{"formula": "ScWC2", "sg": "I41/amd", "xc": "r2SCAN meta-GGA", "calculated band gap [eV]": 0.00}
{"formula": "Li3Cu2SbO6", "sg": "C2/m", "xc": "r2SCAN meta-GGA", "calculated band gap [eV]": 1.48}
{"formula": "Cs2TlAsI6", "sg": "Fm-3m", "xc": "HSE06 hybrid DFT", "calculated band gap [eV]": 0.99}
{"formula": "SrHf4O9", "sg": "I-4", "xc": "evGW0", "calculated band gap [eV]": 6.18}